formula  space group  case  theory  remark  E_form [eV]
Ga3P2As  P-4m2, #115  neutral As vacancy, 24-site supercell, all Δμ = 0 relative to the elemental phases  DFT (PBEsol)  -  2.9
K3Ca2SbO6  Fddd, #70  neutral Sb on the Ca site, 24-site supercell, all Δμ = 0 relative to the elemental phases  DFT (PBE)  doubtful: it includes the strain energy of another functional's geometry  5.6
platinum palladium nickel silicide PtPd2Ni3Si3  Amm2, #38  neutral Pt on the Si site (next to 6 Ni, 2 Pd and 1 Pt), 36-site supercell, all Δμ = 0 relative to the elemental phases  DFT (PBEsol)  -  4.1
Hf2GeSiO8  I-4, #82  neutral Hf vacancy (site 2 of 2), 24-site supercell, all Δμ = 0 relative to the elemental phases  DFT-LDA  doubtful: it includes the strain energy of another functional's geometry  18.7
HfSSe  P-3m1, #164  neutral Se vacancy, 24-site supercell, all Δμ = 0 relative to the elemental phases  PET-OMat-S+D3(BJ) (machine-learned potential)  -  3.5
chromium oxide CrO3  Ama2, #40  neutral O vacancy (site 1 of 3), 32-atom simulation cell, O-rich chemical potentials  r2SCAN+rVV10  doubtful  1.2
MnS  R-3m  neutral S vacancy, 28-atom cell, Mn-rich  SevenNet-l3i5 (machine-learned potential)  doubtful  1.4
indium gallium aluminum phosphide InGaAlP3  P3m1, #156  neutral P on the Ga site, 24-site supercell, all Δμ = 0 relative to the elemental phases  DFT (PBEsol)  doubtful: it includes the strain energy of another functional's geometry  2.3
Cd4Te3Se  R3m, #160  neutral Te vacancy, biaxially strained by -3% in the (111) plane, supercell of 32 atoms, pure-element chemical potentials  SevenNet-l3i5 (machine-learned potential)  -  1.2
barium aluminum germanide BaAlGe  P-6m2, #187  neutral Al vacancy, 24-site supercell, all Δμ = 0 relative to the elemental phases  DFT (r2SCAN)  -  1.1
B13C2  R-3m, #166  neutral C on the B site (next to 5 B and 1 C), 30-atom simulation cell, C-rich chemical potentials  rSCAN  doubtful: it includes the strain energy of another functional's geometry  0.0
zinc tin nitride ZnSnN2  R3m, #160  neutral H interstitial, 28-site supercell, all Δμ = 0 relative to the elemental phases  DFT (PBEsol)  -  -0.3
Pd-Cu compound Pd3Cu  I4/mmm, #139  neutral Pd vacancy (site 2 of 2), 32-atom simulation cell, Cu-rich chemical potentials  DFT (PBEsol)  -  1.3
Ge2SiN4  Imma, #74  neutral N vacancy (next to 2 Ge and 2 Si), 28-site supercell, all Δμ = 0 relative to the elemental phases  PBE+D3  doubtful: it includes the strain energy of another functional's geometry  3.3
AlBNP  P-6m2, #187  neutral B on the Al site, 48-site supercell, all Δμ = 0 relative to the elemental phases  PET-OMat-S+D3(BJ) (machine-learned potential)  -  1.2
CdHgAsI  R3m, #160  neutral I vacancy, 28-site supercell, all Δμ = 0 relative to the elemental phases  MACE-MPA-0 (machine-learned potential)  -  1.8